Calculated properties

lithium zinc thiophosphate [I4₁, tetragonal] was studied in r2SCAN meta-GGA, where its E_f equals -0.73 eV/atom.